{"compound": "CsP", "space_group": "P2_12_12_1", "method": "r2SCAN+rVV10", "P–P nearest-neighbor distance [Å]": 2.24, "first-neighbor distance r(Cs–P) [Å]": 3.42}
{"compound": "BiCaO6Sb", "space_group": "P-31c", "method": "r²SCAN", "first-neighbor distance r(Sb–O) [Å]": 2.00, "first-neighbor distance r(Bi–O) [Å]": 2.11, "first-neighbor distance r(Ca–O) [Å]": 2.41}
{"compound": "C6H19N7O4", "space_group": "P-1", "method": "r2SCAN+rVV10", "first-neighbor distance r(H–N) [Å]": 1.01, "first-neighbor distance r(C–H) [Å]": 1.09, "first-neighbor distance r(C–O) [Å]": 1.24, "first-neighbor distance r(C–N) [Å]": 1.33}
{"compound": "O8V3Zn2", "space_group": "R-3m", "method": "r2SCAN+U", "first-neighbor distance r(V–O) [Å]": 1.90, "first-neighbor distance r(Zn–O) [Å]": 1.94}
{"compound": "F11Fe2Pa", "space_group": "Ibam", "method": "r2SCAN+U", "first-neighbor distance r(Fe–F) [Å]": 1.93, "first-neighbor distance r(Pa–F) [Å]": 2.19}
{"compound": "EuCd2As2", "space_group": "P-3m1", "method": "r2SCAN+rVV10", "first-neighbor distance r(Cd–As) [Å]": 2.71, "first-neighbor distance r(Eu–As) [Å]": 3.11}
{"compound": "CrInO2", "space_group": "R-3m", "method": "r2SCAN+U", "first-neighbor distance r(Cr–O) [Å]": 2.00, "first-neighbor distance r(In–O) [Å]": 2.25}
{"compound": "CNb3Zn", "space_group": "Cmcm", "method": "r²SCAN", "first-neighbor distance r(Nb–C) [Å]": 2.19, "first-neighbor distance r(Nb–Zn) [Å]": 2.66}
{"compound": "NbOsTe4", "space_group": "Pmn2_1", "method": "r2SCAN+rVV10", "first-neighbor distance r(Os–Te) [Å]": 2.67, "first-neighbor distance r(Nb–Te) [Å]": 2.68}
{"compound": "SrPtGe3", "space_group": "I4mm", "method": "r²SCAN", "first-neighbor distance r(Pt–Ge) [Å]": 2.48, "first-neighbor distance r(Sr–Ge) [Å]": 3.33}
{"compound": "Sr3Zn2", "space_group": "Immm", "method": "r²SCAN", "Zn–Zn nearest-neighbor distance [Å]": 2.54, "first-neighbor distance r(Sr–Zn) [Å]": 3.28}
{"compound": "Ce3LiRb4S8", "space_group": "R-3m", "method": "r2SCAN+rVV10", "first-neighbor distance r(Ce–S) [Å]": 2.76, "first-neighbor distance r(Li–S) [Å]": 2.85, "first-neighbor distance r(Rb–S) [Å]": 3.28}